Crystal, Space group, Case, Functional, Remark, Vacuum work function [eV], experiment
Co3Ge2, P-6m2, "(11-20) surface, 7.7 Å film", DFT (PBEsol), -, 4.92, -
CuO(101), #131, slab thickness = 7.6 Å, PBE+D3(BJ), -, 5.32, CuO (C2/c): work function = 5.34 eV (photoemission)
TiSi, -, "(100)-oriented film, around 10 angstroms thick, outermost silicon swapped out for aluminum", DFT (PBEsol), -, 3.39, -
ordered W0.5Mo0.5GeSi(110), #99, slab thickness = 7.0 Å, DFT (PBE), -, 4.29, -
SnSi3CGe3, Cm, "(010) surface, 7.6 Å film", rev-vdW-DF2, doubtful, 4.36, -
NbSiC2, -, "(11-20)-oriented film, film thickness ~8 Å", r2SCAN meta-GGA, -, 3.99, -
MoTe2, -, freestanding sheet, r2SCAN meta-GGA, -, 4.72, -
PdPtGeSi(010), #11, slab thickness = 3.6 Å, DFT (PBEsol), -, 4.75, -
rock-salt ScS(110), #225, slab thickness = 14.6 Å, DFT (PBE), -, 3.10, -
ReVSi4, -, "(100)-oriented film, approximately 8 Å in thickness, {001}-oriented with respect to the parent tetragonal axes", DFT (PBEsol), -, 4.50, -
NbS2, #194, "freestanding sheet, 5L", DFT-LDA, -, 6.37, -
TaTiGe2Si2(100), #5, slab thickness = 6.4 Å, WC, -, 4.22, -